According to r²SCAN+U, MgHg2Se3 (Imm2, No. 44) has an enthalpy of formation of -0.6 eV atom⁻¹.
According to r2SCAN, Mg2ZnSe2S (Cmc21, No. 36) has an enthalpy of formation of -1.3 eV atom⁻¹.